First-principles data

## CaGe4LaLi4 in #12
DFT (PBE) results
mean bond length between the Li site and its 4 nearest neighbours: 2.671 angstrom